* SrAu5 (P6/mmm): r2SCAN+rVV10 magnetization M 0.0 μB per atom
* MgPd5Al3Si (R3m): DFT (r2SCAN) magnetization M 0.0 μB per atom
* CsS2O4 (P21/c): DFT (r2SCAN) magnetization M 0.0 μB per atom
* SrAuH (P4/nmm): DFT (r2SCAN) magnetization M 0.0 μB per atom
* RuBe3 (Pm-3m): DFT (PBE) magnetization M 0.0 μB per atom
* Pt2BeSi (Fm-3m): DFT (r2SCAN) magnetization M 0.0 μB per atom
* HgAl2Se4 (Fd-3m): r2SCAN+rVV10 magnetization M 0.0 μB per atom
* Rb8CdBr10F40 (I422): r2SCAN+rVV10 magnetization M 0.0 μB per atom
* LiCaCd (Imma): DFT (PBEsol) magnetization M 0.0 μB per atom
* Cs2PuCl6 (P-3m1): r2SCAN+rVV10 magnetization M 0.4 μB per atom
* HfTi2S6 (C2/m): r2SCAN+D4 magnetization M 0.0 μB per atom
* YZrSi (P4/nmm): DFT (r2SCAN) magnetization M 0.0 μB per atom